First-principles data

crystal, space group, system, functional, remark, result
iron(II) oxide, P4₂/mmc, on the lattice of CuO, r²SCAN, doubtful, lowest q = 0 optical phonon frequency ν_opt (minus sign if imaginary) 131.9 cm⁻¹
Ti3Ru2Ir, P4/mmm, -, PBEsol, -, lowest q = 0 optical phonon frequency ν_opt (minus sign if imaginary) 100.6 cm⁻¹; phonon-limited in-plane resistivity ρ_ab at room temperature 32.45 μΩ-cm; phonon-limited resistivity along the c axis at room temperature 49.83 μΩ-cm; electron-phonon coupling constant λ 0.555; average distance an electron travels between collisions at room temperature 4.242 nm
Ti₂Mg, I4/mmm, -, HSE06, -, lowest q = 0 optical phonon frequency ν_opt (minus sign if imaginary) 149.5 cm⁻¹
Ti₂Ru₂C₃, C2/m, -, PBEsol, -, lowest q = 0 optical phonon frequency ν_opt (minus sign if imaginary) 170.6 cm⁻¹
Mn₅Al₂, R3̄m, -, r²SCAN, doubtful, lowest q = 0 optical phonon frequency ν_opt (minus sign if imaginary) 143.8 cm⁻¹
ZrTaSe₂Te₂, P3m1, on the lattice of ZrPtSe2Te2, rVV10, -, lowest q = 0 optical phonon frequency ν_opt (minus sign if imaginary) 37.18 cm⁻¹
CeFeGe₃, I4mm, +2% uniaxial strain along [001], PBEsol, -, lowest q = 0 optical phonon frequency ν_opt (minus sign if imaginary) 101.2 cm⁻¹
Rb₂KI₃, P3̄m1, -, PET-MAD-S 1.6 (machine-learned potential), -, lowest q = 0 optical phonon frequency ν_opt (minus sign if imaginary) 40.37 cm⁻¹